DFT results

* Cs2NaInF6 (Fm-3m): r2SCAN net moment 0.00 μB/atom